Within r2SCAN+rVV10, one triplet O2 molecule in hydrogenated amorphous silicon carbonitride (SiCN:H) with 39% H (modelled as Si36N22C28H54) (at one cell's lowest site, centred 2.89 Å from the nearest atom of the undisturbed glass, closest contact O to H 2.73 Å, at rest) (remark: the glass is a bond-switching model; the search can miss sites where the gas takes an electron or reacts) is found to have an atoms-in-molecules (AIM) net molecular charge of -0.02 e, a ratio of the molecule's spin magnetic moment to its gas-phase value of 0.99, an internuclear distance of the molecule's bond of 1.226 Å, a maximum atomic displacement of the glass of 0.03 Å and a strain energy E_strain of the host glass of 0.00 eV. One NO molecule in borophosphosilicate glass with three B and two P to 14 Si (modelled as Si28B6P4O75) (at one cell's bottleneck, in a ring of 5 Si, 1 B, 1 P and 7 O atoms, centred 1.95 Å from the nearest atom of the undisturbed glass, closest contact N to O 2.36 Å, at the transition state) was studied in r2SCAN+rVV10 (remark: the glass is a bond-switching model; the search can miss sites where the gas takes an electron or reacts), where its atoms-in-molecules (AIM) net molecular charge equals -0.05 e, its ratio of the molecule's spin magnetic moment to its gas-phase value equals 0.97, its internuclear distance of the molecule's bond equals 1.170 Å, its maximum atomic displacement of the glass equals 0.56 Å and its strain energy E_strain of the host glass equals 0.32 eV. One HCl molecule in Si4O5N2 in non-crystalline form (solute at rest in its lowest-energy site in one amorphous cell, centred 3.09 Å from the nearest atom of the solute-free host, minimum solute–host separation r(H–O) = 1.89 Å) was studied in r2SCAN+rVV10 (remark: a learned potential made the glass; for the intact gas, which may also react with the glass), where its atoms-in-molecules (AIM) net molecular charge equals -0.01 e, its internuclear distance of the molecule's bond equals 1.298 Å, its maximum atomic displacement of the glass equals 0.06 Å and its strain energy E_strain of the host glass equals 0.03 eV. One H2 molecule in SiO2 (amorphous, Si:OH = 6:1, model formula Si36O75H6) (guest at the saddle point in one glass model's migration bottleneck, inside a ring with 12 Si and 12 O members, centred 2.43 Å from the nearest atom before gas insertion, tightest contact H to O 2.40 Å) was studied in r2SCAN+rVV10 (remark: the glass is a bond-switching model), where its atoms-in-molecules (AIM) net molecular charge equals 0.01 e, its internuclear distance of the molecule's bond equals 0.743 Å, its maximum atomic displacement of the glass equals 0.14 Å and its strain energy E_strain of the host glass equals 0.04 eV. One triplet O2 molecule in porous methylated silica glass (SiCOH) containing two CH3 groups per three Si (modeled by Si27C18O45H54) (transition-state structure in one cell's limiting constriction, whose centre lies 2.62 Å from the nearest atom of the undistorted network, shortest contact 2.75 Å from guest O to host H) was studied in r2SCAN+rVV10 (remark: the glass is a bond-switching model; the search can miss sites where the gas takes an electron or reacts; a lower path may be missing; the top is approximate, as no saddle converged), where its atoms-in-molecules (AIM) net molecular charge equals -0.01 e, its ratio of the molecule's spin magnetic moment to its gas-phase value equals 1, its internuclear distance of the molecule's bond equals 1.225 Å, its maximum atomic displacement of the glass equals 0.26 Å and its strain energy E_strain of the host glass equals 0.00 eV. Within r2SCAN+rVV10, one N2 molecule in amorphous SiC:H dielectric whose H atomic fraction is 42% (represented by Si40C44H60) (solute at rest in its lowest-energy site in one amorphous cell, centred 2.27 Å from the nearest atom of the solute-free host, minimum solute–host separation r(N–H) = 2.29 Å) (remark: the glass is a bond-switching model) is found to have an atoms-in-molecules (AIM) net molecular charge of -0.07 e, an internuclear distance of the molecule's bond of 1.114 Å, a maximum atomic displacement of the glass of 0.16 Å and a strain energy E_strain of the host glass of 0.06 eV. One H2O molecule in Si28B24N54C8H10 model of amorphous SiBCN with 8 at.% hydrogen (transition state at the bottleneck of one simulation cell, in a ring of 4 Si, 5 B and 9 N atoms, centered 1.78 Å from the nearest atom of the unperturbed glass, shortest contact O–H 1.86 Å) was studied in r2SCAN+rVV10 (remark: the glass is a bond-switching model; for the intact gas, which may also react with the glass; a lower path may be missing), where its atoms-in-molecules (AIM) net molecular charge equals -0.02 e, its r_max (longest bond in the molecule) equals 0.973 Å, its maximum atomic displacement of the glass equals 0.40 Å and its strain energy E_strain of the host glass equals 0.16 eV. One HF molecule in methylated silica glass (SiCOH) with equal numbers of methyl groups and Si atoms (simulation cell Si22C22O33H66) (saddle point at one cell's diffusion bottleneck, centred 1.59 Å from the closest atom of the pristine glass, with a shortest contact of 1.98 Å (H–H)) was studied in r2SCAN+rVV10 (remark: the glass is a bond-switching model), where its atoms-in-molecules (AIM) net molecular charge equals -0.03 e, its internuclear distance of the molecule's bond equals 0.936 Å, its maximum atomic displacement of the glass equals 1.23 Å and its strain energy E_strain of the host glass equals 0.23 eV. One H2 molecule in Al2SiO5 in non-crystalline form (solute at rest in its lowest-energy site in one amorphous cell, centred 2.37 Å from the nearest atom of the solute-free host, minimum solute–host separation r(H–O) = 2.27 Å) was studied in r2SCAN+rVV10 (remark: a learned potential made the glass), where its atoms-in-molecules (AIM) net molecular charge equals 0.00 e, its internuclear distance of the molecule's bond equals 0.756 Å, its maximum atomic displacement of the glass equals 0.05 Å and its strain energy E_strain of the host glass equals 0.03 eV. One H2 molecule in SiOₓ glass (x = 1.75, simulated as Si40O70) (guest at the saddle point in one glass model's migration bottleneck, inside a ring with 7 Si and 5 O members, centred 1.91 Å from the nearest atom before gas insertion, tightest contact H to O 2.19 Å) was studied in r2SCAN+rVV10 (remark: the glass is a bond-switching model), where its atoms-in-molecules (AIM) net molecular charge equals 0.00 e, its internuclear distance of the molecule's bond equals 0.738 Å, its maximum atomic displacement of the glass equals 0.45 Å and its strain energy E_strain of the host glass equals 0.19 eV. One CO2 molecule in silicon oxycarbide (amorphous, 9 at% C, 0 at% H, model formula Si42C10O64) (solute at rest in its lowest-energy site in one amorphous cell, centred 2.91 Å from the nearest atom of the solute-free host, minimum solute–host separation r(C–O) = 2.93 Å) was studied in r2SCAN+rVV10 (remark: the glass is a bond-switching model; for the intact gas, which may also react with the glass), where its atoms-in-molecules (AIM) net molecular charge equals -0.02 e, its r_max (longest bond in the molecule) equals 1.172 Å, its maximum atomic displacement of the glass equals 0.02 Å and its strain energy E_strain of the host glass equals 0.01 eV. Within r2SCAN+rVV10, one triplet O2 molecule in densified amorphous SiO2 network (static structure, most stable location in one simulation box, center-to-nearest-atom distance in undisturbed glass: 2.96 Å, shortest O···O contact: 2.88 Å) (remark: the glass is a bond-switching model; the search can miss sites where the gas takes an electron or reacts) is found to have an atoms-in-molecules (AIM) net molecular charge of -0.03 e, a ratio of the molecule's spin magnetic moment to its gas-phase value of 0.99, an internuclear distance of the molecule's bond of 1.223 Å, a maximum atomic displacement of the glass of 0.07 Å and a strain energy E_strain of the host glass of 0.01 eV. Within r2SCAN+rVV10, one H2 molecule in fluorosilicate glass (SiOF) with 7 atomic percent fluorine (model composition Si36F8O68) (guest at the saddle point in one glass model's migration bottleneck, inside a ring with 7 Si and 7 O members, centred 2.06 Å from the nearest atom before gas insertion, tightest contact H to O 2.37 Å) (remark: the glass is a bond-switching model) is found to have an atoms-in-molecules (AIM) net molecular charge of 0.01 e, an internuclear distance of the molecule's bond of 0.741 Å, a maximum atomic displacement of the glass of 0.44 Å and a strain energy E_strain of the host glass of 0.14 eV. One H2O molecule in TiO2 in non-crystalline form (transition-state structure in one cell's limiting constriction, whose centre lies 1.88 Å from the nearest atom of the undistorted network, shortest contact 1.32 Å from guest H to host O) was studied in r2SCAN+rVV10 (remark: a learned potential made the glass; for the intact gas, which may also react with the glass; the gas reacts beyond the saddle; a lower path may be missing), where its atoms-in-molecules (AIM) net molecular charge equals 0.05 e, its r_max (longest bond in the molecule) equals 1.042 Å, its maximum atomic displacement of the glass equals 0.39 Å and its strain energy E_strain of the host glass equals 1.56 eV. Within r2SCAN+rVV10, one N2 molecule in Si2N2O in non-crystalline form (at one cell's bottleneck, in a ring of 8 Si, 6 N and 2 O atoms, centred 1.54 Å from the nearest atom of the undisturbed glass, closest contact N to O 2.27 Å, at the transition state) (remark: a learned potential made the glass; for the intact gas, which may also react with the glass) is found to have an atoms-in-molecules (AIM) net molecular charge of -0.14 e, an internuclear distance of the molecule's bond of 1.116 Å, a maximum atomic displacement of the glass of 0.77 Å and a strain energy E_strain of the host glass of 1.80 eV. One H2O molecule in amorphous SiOCN with 11% H (modelled as Si40O40N18C10H14) (at one cell's bottleneck, in a ring of 7 Si, 2 N and 5 O atoms, centred 1.33 Å from the nearest atom of the undisturbed glass, closest contact H to O 1.40 Å, at the transition state) was studied in r2SCAN+rVV10 (remark: the glass is a bond-switching model; for the intact gas, which may also react with the glass), where its atoms-in-molecules (AIM) net molecular charge equals -0.05 e, its r_max (longest bond in the molecule) equals 1.009 Å, its maximum atomic displacement of the glass equals 1.69 Å and its strain energy E_strain of the host glass equals 2.47 eV.